Simulation summary

| Compound | Space group | System | Theory | Remark | Result |
|---|---|---|---|---|---|
| HfZrO4 | Pc | Al on Zr's site next to interstitial H, polar orthorhombic phase, Hf and Zr in alternate (001) planes, charge -1, spin 1/2, about C1 symmetry, nucleus: O with 1 H at 0.98 Å, 1 Al at 1.94 Å, 1 Zr at 2.39 Å and 1 Hf at 2.40 Å, 2.39 Å from the atom with the most spin | r²SCAN on HSE06 geometries | this charge is never the stable one; in a test radical the isotropic part was over 25% off the all-electron value | isotropic ¹⁷O hyperfine constant A$_{iso}$ -28.0 MHz; uniaxial hyperfine constant b of the oxygen-17 nucleus (A∥ = a + 2b) -0.85 MHz |
| amorphous In-Zn oxide (In:Zn = 1:2) | - | mean spectrum of 8 random O atoms, defect-free, quenched sample 4, 1 eV broadening, energy scale calibrated to ZnO's measured peak | r²SCAN with a full core hole | such values missed their lab check; a learned potential made the glass | O K-edge XANES onset energy at σ = 0.25 Mb 531.66 eV; centroid energy of the O K-edge absorption spectrum between 528 and 548 eV 538.31 eV; E$_{peak}$ of the O K-edge absorption (single peak) 533.6 eV |
| diamond cubic Si | Fd-3m | Al on Si's site next to a vacancy of Si, in its lowest form at each charge | DFT-HSE06 | - | change in formation energy per unit tensile biaxial strain in the (001) plane for charge state +1 with the Fermi level at the valence band maximum 60 meV/%; lowest slope of formation energy vs. tensile strain among defect orientations, uniaxial stress along [110], charge +1, Fermi level at the valence band maximum 10 meV/%; maximum strain derivative of the defect formation energy over orientations, uniaxial tension along [110], charge state +1, Fermi level at the VBM 46 meV/% |
| reaction Al(CH3CH(CH2)CH3)3Cl* → Al(CH3CH(CH2)CH3)3* + Cl* on Al/Cu-terminated θ-CuAl2(101) | - | - | harmonic transition-state theory on r²SCAN+rVV10//rev-vdW-DF2 | the same calculation in rev-vdW-DF2 missed its lab check on barriers | log10 of the forward rate coefficient in s⁻¹ at 200 °C 4.8; log10 of the forward rate coefficient in s⁻¹ at 300 °C 6.2; log10 of the forward rate coefficient in s⁻¹ at 400 °C 7.2; log10 k$_{b}$ (s⁻¹ per site, unit coverages) at 300 °C 3.4 |
| Q³ α-cristobalite SiO$_{2}$(101) surface (4.9 SiOH nm⁻²) | - | band of the bend of OH bonded to Ru and Si (one mode per cell) at the reacting site after the step O-Ru(C5H5)* + H2O → O-Ru(OH)* + CpH (earlier: RuCp2 binds at O-H and loses Cp as CpH), in-plane cell area of 1.6 nm² | r²SCAN+rVV10 | not checked against measurements; the product may have lower forms | IR band intensity per simulation cell (electric field along the surface normal) 30 km/mol |
| NH$_{3}$ adsorbed on Mo(321) already carrying 14.4 NH adsorbates per square nanometre | - | in-plane cell area 1.11 nm² | rev-vdW-DF2 | the search may have missed a lower arrangement of the layer | shortest interfacial N–Mo bond, adsorbate N to surface Mo 2.33 Å; longest nitrogen-hydrogen bond length in the adsorbate 1.04 Å |
| rutile GeO2 | P42/mnm | vacancy of Ge next to interstitial H, charge -3, Cs symmetry | HSE06 at r²SCAN's lattice | - | H-O bond distance at the defect site 0.983 Å; d(H···O) from the defect H to the closest acceptor it faces 2.115 Å |
| Ir(111), with a quarter layer of O in fcc hollows (2×2) | - | band of the Ru-O stretch of O bonded to two Ir and Ru (one mode per cell) at the reacting site after the step RuCp2 → Ru(C5H5)* + C5H5*, 1.0 nm² cell | DFT-PBEsol | not checked against measurements; the product may have lower forms | IR band intensity per simulation cell (electric field along the surface normal) 0.2 km/mol |